We ran PBEsol on the barium indium oxide Ba4In2O [No. 141] and found that its lowest optical phonon at the zone centre (negative if imaginary) is 30.08 cm⁻¹.

When the Pt_Fe[0] defect in Fe-Pt-Ni compound FePt4Ni3 [No. 139] (32 atoms/cell) is calculated with r2SCAN, the mean outward shift of the defect site's first shell of neighbours is 0.039 Å and the largest shift of a host atom is 0.061 Å.

When Li6LaCeBi4 [C2/m] is calculated with HSE06 (remark: doubtful), the computed band gap is 0.25 eV.

We ran optPBE-vdW on the (110) face of Fe-Pd-Cu compound FePd2Cu [No. 123] (slab thickness = 5.8 Å) and found that its work function is 4.94 eV.